formula & symmetry & functional & m$_e$* [m_e] \\
\hline
RbTb2Ag3Te5 & Cmcm & r2SCAN+rVV10 & 0.51 \\
Rb2CeAg2Te4 & C2/m & r2SCAN+rVV10 & 29.00 \\
Li$_{16}$Ta$_2$ON$_8$ & R-3 & r²SCAN & 0.84 \\
Li$_4$NpS$_5$ & I4/m & r²SCAN & 3.00 \\
YBSe$_3$ & P2$_1$/c & r²SCAN & 0.95 \\
Rb$_2$MnBr$_2$Cl$_2$ & Immm & r2SCAN+U+rVV10 & 0.82 \\
K$_4$(O$_2$)$_6$Cl & Im-3 & r²SCAN & 3.70 \\
Pb3O2(CO3) & Pnma & r2SCAN+rVV10 & 0.67 \\
Na3TmI6 & C2 & r2SCAN+rVV10 & 1.30 \\
K2CaZn2O4 & C2/m & r²SCAN & 0.40 \\
Rb$_3$K$_3$CdBr$_8$ & R-3m & r2SCAN+rVV10 & 0.52 \\
BaSn$_2$O$_3$ & Imma & r²SCAN & 0.34 \\